DFT results

NaScSe2 [P3m1]
functional: DFT-HSE06
calculated smallest direct gap: 3.185 eV
hole mass (harmonic mean over directions): 0.423 m_e

La4Y2C3Se3 [C2/m]
functional: optB88-vdW
remark: doubtful: it includes the strain energy of another functional's geometry
formation energy: -1.1 eV per atom

BaCdTiSe4 [P21/m], biaxially strained by +2% in the (100) plane, cell otherwise fixed
functional: DFT-HSE06
calculated band gap: 2.3 eV

Sc4In3N7 [I4/mmm]
functional: PET-MAD-S 1.6 (machine-learned potential)
volume: 12 Å³ per atom